Simulation summary

When a Ga atom (bonded to 4 O; to 5 O without the defect; 2.88 Å from the defect) at interstitial H (charge +1; as a hydroxyl; nearest metals Zn at 2.5 Å, Zn at 2.5 Å, In at 2.8 Å, In at 2.8 Å and Ga at 2.9 Å) in InGaZnO4 (amorphous, low density, 5.24 g/cm³) is calculated with LAK on r2SCAN geometries (remark: such values missed their lab check; a learned potential made the glass; includes a lasting rearrangement of the glass), the ⁷¹Ga quadrupolar coupling constant C_Q is -22.4 MHz.

We ran HSE06 on r2SCAN geometries on a Ga atom (bonded to 4 O at 1.84 to 1.87 Å) in amorphous Ga2O3 (a-Ga2O3) (defect-free, quenched sample 1) (remark: such values missed their lab check; a learned potential made the glass; the sign means little, as η is near 1) and found that its ⁷¹Ga quadrupolar coupling constant C_Q is 13.4 MHz.